First-principles data

formula & space group & functional & result \\
\hline
MgZn₄SeS₂Te₂ & Cm, monoclinic & SevenNet-0 (machine-learned potential) & arithmetic mean of the Voigt and Reuss shear moduli 16.59 GPa; Young's modulus (Voigt–Reuss–Hill average) 44.85 GPa; highest Gamma-point phonon wavenumber of the calculated cell 292.1 cm-1; ΔE_mix vs. Cm MgZn₄Se₃Te₂ and Cm MgZn₄S₃Te₂ -6.359 meV per atom; VRH Poisson's ratio 0.351; isotropic aggregate V_P 3.995 km s⁻¹ \\
KRbLi₂Cd₂O₄ & Cm, monoclinic & PBEsol & formation energy from the elements -1.32 eV atom⁻¹ \\